PBEsol predicts that neutral Pt_B in triclinic Sr2CaPt6PdB2 (P-1) (36-atom simulation cell, with respect to the elemental phases) has a formation energy E_f of 4.11 eV.
HSE06 gives a neutral Mo vacancy (site 1 of 2) in HfNbMo2N4 (P3m1) (32-atom cell, from the pure elements) (remark: doubtful: it includes the strain energy of another functional's geometry) a formation energy E_f of -1.10 eV.
PBEsol predicts that neutral Va_Li (next to 3 Sb) in hexagonal Li6AsSb (P-6m2) (24-atom simulation cell, with respect to the elemental phases) has a formation energy E_f of 1.46 eV.
SevenNet-l3i5 (machine-learned potential) gives neutral Va_Hf (site 1 of 2) in rhombohedral CaHf4S8 (R-3m) (26-atom simulation cell, with respect to the elemental phases) a formation energy E_f of 4.49 eV.
r2SCAN predicts that neutral Va_Ti in trigonal TiWP2 (P-3m1) (36-atom simulation cell, with respect to the elemental phases) has a formation energy E_f of 3.36 eV.
MACE-MPA-0 (machine-learned potential) predicts that neutral Va_O (3-fold site) in monoclinic MgC2O4 (P21/c) (28-atom simulation cell, with respect to the elemental phases) has a formation energy E_f of 5.16 eV.
HSE06 gives neutral Va_Sb (site 3 of 3) in orthorhombic InGa5As3Sb3 (Pmm2) (24-atom simulation cell, with respect to the elemental phases) (remark: doubtful: it includes the strain energy of another functional's geometry) a formation energy E_f of 2.98 eV.
MACE-MPA-0 (machine-learned potential) gives a neutral O interstitial in Ti2CdC (P63/mmc) (32-atom cell, from the pure elements) a formation energy E_f of -3.79 eV.